DFT results

[r2SCAN+D4] RbF2 [I4/mmm], +1% uniaxial strain along [100]: calculated electronic band gap = 0.00 eV
[hybrid DFT (HSE06)] monoclinic Na₃AlAsP [C2/m]: calculated electronic band gap = 1.91 eV
[hybrid DFT (HSE06)] monoclinic RbK₃Zn₂Se₄ [Cm]: calculated electronic band gap = 3.16 eV
[sX-LDA] triclinic Mg₃BeP₂N₆ [P1]: calculated electronic band gap = 5.07 eV
[revTPSS] cubic LiMgZrAu [F4̄3m]: calculated electronic band gap = 0.26 eV
[hybrid DFT (HSE06)] tetragonal Sc₃ZrAs₂ [P4̄m2]: calculated electronic band gap = 0.00 eV
[r2SCAN+D3(BJ)-ATM] orthorhombic In₃AlSb₄ [Amm2]: calculated electronic band gap = 0.52 eV
[DFT (LDA)] MgLaNi2P2 [P-3m1]: calculated electronic band gap = 0.00 eV
[hybrid DFT (HSE06)] tetragonal Lu₄Ir₂AgAuC₂ [I4/mmm], +1.12% shear deformation between [100] and [001]: calculated electronic band gap = 0.00 eV
[TASK] Al2In2PAsSb2 [Fmm2], +2% uniaxial strain along [100], other dimensions held: calculated electronic band gap = 1.23 eV
[BLYP] orthorhombic In₂Al₂As₃N [Amm2]: calculated electronic band gap = 0.00 eV
[r2SCANh] monoclinic CsRbPb₂STe₂ [Cm]: calculated electronic band gap = 1.53 eV
[HSE12s] rhombohedral V₂GaC [R3m]: calculated electronic band gap = 0.00 eV
[hybrid DFT (HSE06)] rhombohedral Na₂AgScCl₆ [R3̄]: calculated electronic band gap = 4.60 eV
[hybrid DFT (HSE06)] tetragonal NiCuTe [P4/nmm]: calculated electronic band gap = 0.00 eV
[HSEsol+SOC] TaMoN2 [P321]: calculated electronic band gap = 0.00 eV